Computed values

Mn5NiS8 [I-4m2], Fe substituting for Mn (4-fold site), 1 in 10; MACE-MPA-0 (machine-learned potential); substitution energy E_sub 0.55 eV
HfSe3 [P21/m], Mg substituting for Hf, 1 in 8; MACE-MPA-0 (machine-learned potential) (remark: doubtful: it includes the strain energy of another functional's geometry); substitution energy E_sub 2.47 eV
CdZn5S2Se4 [P3m1], P substituting for Se (site 1 of 4), 1 in 12; DFT (LDA) (remark: doubtful: it includes the strain energy of another functional's geometry); substitution energy E_sub 1.80 eV
Sc3InN4 [#139], silicon dopant on an indium site, 1/4 substitution; DFT-r2SCAN (remark: doubtful); substitution energy E_sub 0.06 eV
PdAu2Cu4Sn5 [P3m1], Mn substituting for Cu (site 1 of 4), 1 in 12; DFT-r2SCAN (remark: doubtful); substitution energy E_sub -0.03 eV
LaPtSn2 [#11], zirconium dopant on a lanthanum site (15-fold site), 1/8 substitution; AM05 (remark: doubtful: it includes the strain energy of another functional's geometry); substitution energy E_sub 1.57 eV
HgZnSSe [Cm], Te substituting for S (next to 1 Hg and 3 Zn), 1 in 9; DFT-r2SCAN; substitution energy E_sub 0.36 eV
zircon-type ZrSiO4, chromium dopant on a silicon site, 1/8 substitution; DFT-PBEsol; substitution energy E_sub 3.79 eV
Ba2Ag2Se3 [#2], cadmium dopant on a silver site (site 2 of 2), 1/8 substitution; DFT-r2SCAN; substitution energy E_sub 0.63 eV
La3NiIn5 [#157], tin dopant on an indium site (9-fold site), 1/15 substitution; SevenNet-0 (machine-learned potential); substitution energy E_sub -0.50 eV
Ti3Ni2Si4 [#12], cobalt dopant on a nickel site, 1/8 substitution; DFT-HSE06; substitution energy E_sub 0.77 eV
Pd2In [#62], gold dopant on a palladium site (site 1 of 2), 1/16 substitution; DFT (LDA) (remark: doubtful: it includes the strain energy of another functional's geometry); substitution energy E_sub 0.32 eV
In3GaSe4 [#160], bromine dopant on a selenium site (site 3 of 4), 1/16 substitution; HSE06+D3(BJ) (remark: doubtful: it includes the strain energy of another functional's geometry); substitution energy E_sub 0.94 eV
ε-iron monosilicide [#198], nickel dopant on a silicon site, 1/16 substitution; DFT-PBEsol (remark: doubtful); substitution energy E_sub 2.21 eV
Nb4NiInC2 [#187], platinum dopant on a nickel site, 1/4 substitution; DFT-r2SCAN; substitution energy E_sub -1.19 eV
Pt2NiCuAl6 [#8], zinc dopant on a platinum site (next to 8 Al, 2 Cu and 1 Pt), 1/6 substitution; SevenNet-l3i5 (machine-learned potential); substitution energy E_sub 2.58 eV
Cd3SSeTe [#186], bromine dopant on a sulfur site, 1/6 substitution; DFT-HSE06; substitution energy E_sub 0.72 eV
Sc3AlO6 [Cmc21], N substituting for O (site 2 of 4), 1 in 24; DFT-HSE06 (remark: doubtful: it includes the strain energy of another functional's geometry); substitution energy E_sub 5.51 eV
MgCd2S3 [#156], nitrogen dopant on a sulfur site (site 1 of 6), 1/18 substitution; DFT-PBEsol; substitution energy E_sub 3.58 eV
Hf2Zn3Ga [Fmmm], In substituting for Zn (site 2 of 2), 1 in 18; DFT-r2SCAN; substitution energy E_sub 0.51 eV
Pd9Cu2Bi [P4/mmm], Ni substituting for Pd (site 2 of 4), 1 in 18; DFT-PBEsol; substitution energy E_sub 0.34 eV
TiSi2C3 [#8], aluminum dopant on a silicon site (site 1 of 4), 1/16 substitution; DFT-r2SCAN; substitution energy E_sub 1.36 eV
SnGe4Si [P1], As substituting for Sn (next to 2 Ge and 2 Si), 1 in 4; DFT-r2SCAN; substitution energy E_sub 0.37 eV
Zr2V3Al [#166], tin dopant on an aluminum site, 1/4 substitution; GAM; substitution energy E_sub -0.11 eV
LiMnSb [#129], sulfur dopant on an antimony site, 1/8 substitution; SevenNet-l3i5 (machine-learned potential); substitution energy E_sub -1.44 eV
In2Ga6As5Sb3 [#156], selenium dopant on an antimony site (next to 1 Ga and 3 In), 1/9 substitution; vdW-DF-C09 (remark: doubtful: it includes the strain energy of another functional's geometry); substitution energy E_sub -0.80 eV
N-phase sodium niobium oxide, cadmium dopant on a sodium site, 1/8 substitution; DFT-PBEsol (remark: doubtful); substitution energy E_sub 2.57 eV
RuPt12Pd3 [#123], cobalt dopant on a platinum site (site 3 of 5), 1/24 substitution; PET-OMat-S (machine-learned potential); substitution energy E_sub 0.03 eV
Sc5Al3 [C2/m], Zn substituting for Al (next to 12 Sc), 1 in 12; DFT-r2SCAN; substitution energy E_sub 0.60 eV
ScNi2Ge3 [#69], platinum dopant on a nickel site (5-fold site), 1/8 substitution; DFT (LDA) (remark: doubtful: it includes the strain energy of another functional's geometry); substitution energy E_sub 0.10 eV
wolframite-type ScNbO4 [P2/c], Bi substituting for Nb, 1 in 4; DFT-PBEsol; substitution energy E_sub 6.92 eV
Zn2GaNO2 [Cmc21], Pb substituting for Ga, 1 in 6; DFT-r2SCAN; substitution energy E_sub 3.93 eV